compound	space group	functional	result
BiCu₃Co₄O₁₂	Im3̄	r2SCAN+U	calculated smallest valence-to-conduction band separation at the same k-point 0.67 eV; bandgap calculated with spin–orbit coupling (SOC) 0.54 eV
LiNiPaS₃	P2₁/m	HSE	calculated smallest valence-to-conduction band separation at the same k-point 0.77 eV; bandgap calculated with spin–orbit coupling (SOC) 0.59 eV; calculated min. direct gap (incl. SOC) 0.72 eV
Sc2B3C2	Cmmm	r²SCAN	optical absorption per unit volume of a small spherical particle in water between 400 and 700 nm 20 μm²/μm³; optical absorption per unit volume of a small spherical particle in water between 700 and 1350 nm 12 μm²/μm³
CdTiO3	Pna21	r²SCAN	b-axis hole mass m_h,b 1.8 m_e; hole effective mass along the a axis 3.0 m_e; hole mass parallel to the c-axis 4.3 m_e
K₂PtTeS	Imm2	r2SCAN+rVV10	closest Pt–S contact distance 2.41 angstrom; closest Pt–Te contact distance 2.61 angstrom; closest K–S contact distance 3.26 angstrom
K2ZrS4	Pbca	r2SCAN+rVV10	pressure coefficient of the band gap dE_g/dP -27.7 meV/GPa; calculated bandgap volume deformation potential α_V 0.69 eV; calculated dE_g^dir/d ln V 0.52 eV; bulk modulus under hydrostatic loading 24.8 GPa
Ba2PdPtGa6	R-3m	r²SCAN	N(E_F) including spin-orbit coupling 0.22 per eV per atom
C₅H₄IN₂O₂Rh	P2₁/c	r2SCAN+rVV10	4d-projected electron count per Rh site in the occupied bands 8.0; occupied Rh 4d band center relative to the valence band maximum -2.88 eV; 2p-projected electron count per C site in the occupied bands 2.5; occupied C 2p band center relative to the valence band maximum -6.31 eV; 2p-projected electron count per O site in the occupied bands 4.4; occupied O 2p band center relative to the valence band maximum -7.32 eV